DFT results

Q: What does PBE0-D3(BJ)/SMD//B3LYP-D4 give for the aqueous cleavage of the Si-O bond of Si(OH)3-OPO(OH)2 (a cluster model of phosphosilicate glass) by H2F3⁻ (3 further explicit waters, etchant at 1 mol/L, associative path) (remark: this method missed its lab check)?
A: The free energy of the pre-reaction complex with respect to the isolated reactants at 25 °C is -35.5 kJ mol⁻¹, the G(TS1) − ΣG(isolated reactants) at 25 °C (Si–F bond formation and 4 H transfers) is 8.3 kJ mol⁻¹, the Gibbs energy change from the separated reactants to the first intermediate (adduct) at 25 °C is -27.3 kJ mol⁻¹, the free energy at 25 °C of the second activated complex (2 hydrogen transfers) relative to the sum of the individual reactant free energies is -0.6 kJ mol⁻¹, the relative Gibbs energy of the adduct INT2 (25 °C, separated reactants as zero) is -32.0 kJ mol⁻¹ and the Gibbs free energy of TS3 (Si-O bond cleavage and H transfer) relative to the separated reactants at 25 °C is -16.4 kJ mol⁻¹.

Task: estimate the ωB97M-V/SMD//B3LYP-D4 result for acid-promoted Y-O bond hydrolysis of Y(OH)₂(H₂O)-OSi(OH)₃ by H₃O⁺ in aqueous solution (cluster model of Y silicate) (with 3 extra water molecules treated explicitly, 1 mol L⁻¹ etchant, via hydrolysis) (remark: this method missed its lab check; includes the metal's uptake of water; the metal may hold too few waters; forms with a further bridge, which can be much lower, were left out).
Answer: free energy of the pre-reaction complex with respect to the isolated reactants at 25 °C -105.4 kJ mol⁻¹ and ΔG of the product complex vs. separated reactants (25 °C) -87.3 kJ mol⁻¹

Task: estimate the PBE0-D3(BJ)/SMD//B3LYP-D4 result for the aqueous cleavage of the Zn-Te bond of Zn(OH)(H2O)2-TeH (a cluster model of ZnTe) by acid hydrolysis with H3O⁺ (3 further explicit waters, etchant at 1 mol/L, hydrolysis) (remark: this method missed its lab check; includes the metal's uptake of water; the metal may hold too few waters).
Answer: free energy of the pre-reaction complex with respect to the isolated reactants at 25 °C -42.2 kJ mol⁻¹, ΔGTS relative to the free reactants for Zn–Te bond scission at 25 °C 8.0 kJ mol⁻¹ and ΔG of the product complex vs. separated reactants (25 °C) -10.7 kJ mol⁻¹

Task: estimate the r2SCAN-D4/SMD//B3LYP-D4 result for Ge–N bond cleavage in GeF₃-NHGe(OH)₃ (a cluster model of an oxidized germanium nitride surface) by HF₂⁻ in aqueous solution (associative pathway, 3 additional explicit waters, etchant concentration 1 mol/L) (remark: this method missed its lab check).
Answer: free energy of the pre-reaction complex with respect to the isolated reactants at 25 °C 0.9 kJ mol⁻¹, activation free energy from the separated reactants to the first transition state (Ge–O bond formation) at 25 °C 4.3 kJ mol⁻¹, Gibbs energy change from the separated reactants to the first intermediate (adduct) at 25 °C -41.8 kJ mol⁻¹, relative Gibbs energy of the adduct INT2 (25 °C, separated reactants as zero) -38.8 kJ mol⁻¹, ΔG(TS3, 2 H transfers) vs. separated reactants at 25 °C -42.3 kJ mol⁻¹ and Gibbs free energy of the third intermediate (adduct) relative to the separated reactants at 25 °C -47.2 kJ mol⁻¹

Q: What does PBE0-D3(BJ)/SMD//B3LYP-D4 give for the aqueous oxidation of the Si-H bond of SiH2(SiH3)-H (a cluster model of silicon) by H2SO5 (3 further explicit waters, etchant at 1 mol/L, its parts already together, one-step oxidation) (remark: this method missed its lab check)?
A: The free energy of the pre-reaction complex with respect to the isolated reactants at 25 °C is 31.6 kJ mol⁻¹, the GTS − G_reactants (separated reactants) for forming Si-O and H-O, breaking Si-H and O-O and transferring H, at 25 °C is 112.0 kJ mol⁻¹ and the ΔG of the product complex vs. separated reactants (25 °C) is -401.3 kJ mol⁻¹.

Q: What does ωB97M-V/SMD//B3LYP-D4 give for Ge–O bond cleavage in Ge(OH)₃-OSiH₃ (a cluster model of SiGe oxide) by aqueous OH⁻ (+1 explicit H2O, [etchant] = 1 M, associative route) (remark: this method missed its lab check; with so few waters the separated reactants lie too high, so the etchant seems too reactive)?
A: The free energy of the pre-reaction complex with respect to the isolated reactants at 25 °C is -27.3 kJ mol⁻¹, the G(TS1) − ΣG(isolated reactants) at 25 °C (Ge–O bond formation and 2 H transfers) is 2.4 kJ mol⁻¹, the Gibbs energy of the addition intermediate at 25 °C measured from the isolated reactants is -54.4 kJ mol⁻¹, the Gibbs free energy of TS2 (Ge–O bond cleavage) relative to the separated reactants at 25 °C is -21.6 kJ mol⁻¹ and the ΔG of the product complex vs. separated reactants (25 °C) is -33.2 kJ mol⁻¹.

Task: estimate the ωB97M-V/SMD//B3LYP-D4 result for the aqueous cleavage of the Si-N bond of Si(SiH3)2(NH2)-NHSiH3 (a cluster model of silicon-rich nitride) by HF with H3O⁺ (3 further explicit waters, etchant at 1 mol/L, its parts already together, associative path) (remark: this method missed its lab check).
Answer: free energy of the pre-reaction complex with respect to the isolated reactants at 25 °C -25.5 kJ mol⁻¹, G(TS1) − ΣG(isolated reactants) at 25 °C (Si–F bond formation and 2 H transfers) -15.7 kJ mol⁻¹, Gibbs energy change from the separated reactants to the first intermediate (adduct) at 25 °C -45.5 kJ mol⁻¹, G_rel of the 2nd TS (H transfer, 25 °C, reference: reactants at infinite separation) -41.4 kJ mol⁻¹, relative Gibbs energy of the adduct INT2 (25 °C, separated reactants as zero) -59.2 kJ mol⁻¹ and ΔG of the product complex vs. separated reactants (25 °C) -96.0 kJ mol⁻¹

Q: What does PBE0-D3(BJ)/SMD//B3LYP-D4 give for Si(GeH₃)(SiH₃)(OH)–GeH₃ + H2O (aqueous Si–Ge cleavage, SiGe cluster model) (+3 explicit H2O, pure H2O, direct, no adduct) (remark: this method missed its lab check)?
A: The free energy of the pre-reaction complex with respect to the isolated reactants at 25 °C is 8.5 kJ mol⁻¹, the Gibbs energy of the first transition state relative to the separated reactants (Si-O forms, Si-Ge breaks and 2 H transfers, 25 °C) is 83.7 kJ/mol, the intermediate free energy referenced to the free reactants (bond broken, entering group bonded to the centre, 25 °C) is 71.3 kJ mol⁻¹, the free energy at 25 °C of the second activated complex (2 hydrogen transfers) relative to the sum of the individual reactant free energies is 70.4 kJ mol⁻¹ and the ΔG of the product complex vs. separated reactants (25 °C) is -45.3 kJ mol⁻¹.